DFT results

| Compound | System | Method | Remark | Ead (negative values indicate attraction to the surface) [eV] |
|---|---|---|---|---|
| SiMe3Cl adsorbed on amorphous Al2O3 with 7.2 F per nm² | coverage 0.90 per nm², intact | RPBE-D3//r2SCAN+rVV10 | not checked against measurements; one small patch, and a learned potential made the glass; the surface is metastable, as it has a lower form | -0.90 |